Calculated properties

| compound | symmetry | theory | result |
|---|---|---|---|
| orthorhombic PdFeLa2Si4 | Amm2, orthorhombic | r²SCAN | V_zz at the Fe nucleus 2.21 ×10²¹ V/m²; Fe quadrupolar asymmetry parameter η_Q 0.81; V_zz at the Pd nucleus 1.24 ×10²¹ V/m²; Pd quadrupolar asymmetry parameter η_Q 0.04; Pd quadrupolar coupling magnitude 19.8 MHz; Pd NQR frequency ν_NQR (highest line) 5.94 MHz |
| orthorhombic Ga3PtBa4 | Pmm2, orthorhombic | r²SCAN | real part ε_1 of the complex permittivity for 633 nm light -0.17; Im(ε) at 633 nm 14 |